DFT results

1. the reaction Si2H6* → SiH3SiH2* + H* on Si-terminated TaSi2(10-12) precovered with 15.7 F per nm², 1.53 nm² cell: rev-vdW-DF2 (remark: this method missed its lab check on clean surfaces' barriers; the layer has a lower arrangement that the search missed; the surface itself rearranges; counts from the reactant's rearranged layer; the search may have missed a lower arrangement of the layer; may include a further rebuilding of the surface; it binds differently on the clean surface; the clean surface's value is doubtful) transition-state energy relative to that on the clean surface, both referenced to the gas phase 1.64 eV
2. (33-65) twin in WC-type TaN: r²SCAN (remark: a lower structure may exist) largest interstitial void radius, measured to the nearest nucleus 2.19 Å